Simulation summary

Task: estimate the HSE06 on r2SCAN+rVV10 geometries result for a Pca2_1 Hf₀.₅Zr₀.₅O₂ (101) slab in vacuum (8 cation layers) (polar axis c, Hf and Zr in alternate planes, with 1 × (OH⁻ added on the positive face and H⁺ added on the negative face) per 37 Å² cell) (remark: this method missed its lab check; sensitive to the arrangement of H; the k-mesh can miss a band edge).
Answer: bulk-referenced ionization potential of the positively polarized surface 7.00 eV and ionisation energy I from bulk E_v at the surface with negative bound charge 6.77 eV

Task: estimate the optB88-vdW//rev-vdW-DF2 result for CH₂C(CH₂)NC(CH₃)NCCH₂* → CH₃C(N)NC(CH₂)CH₂* + CH₂C* on Ni-terminated δ-Ni₂Si(100) (lattice parameters b < a < c) (remark: not checked against measurements).
Answer: reaction energy E_rxn, non-interacting separate adsorbates -0.04 eV